Simulation summary

Compound	System	Functional	Remark	Result
the gas-phase ligand exchange BBr2CH3 + Al(CH3)3 → BBr(CH3)2 + Al(CH3)2Br	-	ωB97M-V//ωB97X-D3(BJ)	not checked against measurements	reaction enthalpy at 298 K -109.3 kJ/mol; Gibbs energy of reaction at 100 °C and 1 bar -112.2 kJ/mol; Gibbs energy of reaction at 200 °C and 1 bar -113.1 kJ/mol; Gibbs energy of reaction at 300 °C and 1 bar -113.9 kJ/mol; Gibbs energy of reaction at 400 °C and 1 bar -114.8 kJ/mol
gas-phase ligand exchange between Mo(CH₂CHCH₂)₄ and Zn(C₂H₅)₂ to form Mo(CH₂CHCH₂)₃(C₂H₅) and Zn(CH₂CHCH₂)(C₂H₅)	-	ωB97M-V//ωB97X-D3(BJ)	not checked against measurements	reaction enthalpy at 298 K 45.7 kJ/mol; Gibbs energy of reaction at 100 °C and 1 bar 34.8 kJ/mol; Gibbs energy of reaction at 200 °C and 1 bar 32.1 kJ/mol; Gibbs energy of reaction at 300 °C and 1 bar 29.5 kJ/mol; Gibbs energy of reaction at 400 °C and 1 bar 26.9 kJ/mol
gas-phase reaction Ti(OH)₂Cl₂ + H₂O → Ti(OH)₃Cl + HCl	-	ωB97M-V//ωB97X-D3(BJ)	this method missed its lab check on transition metals' reaction enthalpies	reaction enthalpy at 298 K 17.0 kJ/mol; Gibbs energy of reaction at 100 °C and 1 bar 16.5 kJ/mol; Gibbs energy of reaction at 200 °C and 1 bar 16.1 kJ/mol; Gibbs energy of reaction at 300 °C and 1 bar 15.4 kJ/mol; Gibbs energy of reaction at 400 °C and 1 bar 14.6 kJ/mol
gas-phase ligand exchange TiH(N(CH3)2)2Cl + SiH4 → TiH2(N(CH3)2)2 + SiH3Cl	-	PBE0-D3(BJ)//ωB97X-D3(BJ)	not checked against measurements	reaction enthalpy at 298 K 132.6 kJ/mol
gas-phase reaction SiH(CH₃)(OH)₂ + H₂O → SiH(OH)₃ + CH₄	-	ωB97M-V//ωB97X-D3(BJ)	-	reaction enthalpy at 298 K -113.5 kJ/mol; Gibbs energy of reaction at 100 °C and 1 bar -109.8 kJ/mol; Gibbs energy of reaction at 200 °C and 1 bar -108.7 kJ/mol; Gibbs energy of reaction at 300 °C and 1 bar -107.5 kJ/mol; Gibbs energy of reaction at 400 °C and 1 bar -106.3 kJ/mol
gas-phase ligand exchange between HfH₃I and BH₃ to form HfH₄ and BH₂I	-	PBE0-D3(BJ)//ωB97X-D3(BJ)	not checked against measurements	reaction enthalpy at 298 K 126.0 kJ/mol
the gas-phase abstraction Ru(CH2CHCHCH2)(PhEt) + NH2 → Ru(cyclo[C(CH2CH2)CHCHCHCHCH])(CH2CHCHCH2) + NH3	PhEt: ethylbenzene	r2SCAN-D4//ωB97X-D3(BJ)	the same calculation in ωB97M-V missed its lab check on transition metals' reaction enthalpies	reaction enthalpy at 298 K -28.1 kJ/mol
insertion BBr₃(g) + SiF₂(g) → BBr₂SiBrF₂(g)	-	r2SCAN-D4//ωB97X-D3(BJ)	-	reaction enthalpy at 298 K -168.8 kJ/mol